DFT results

r²SCAN run on Ti2PtBe [Pmmn] finished: volume = 14.3 Å³/atom
r²SCAN run on Zn2SiO5 [Imm2] finished: volume = 13.6 Å³/atom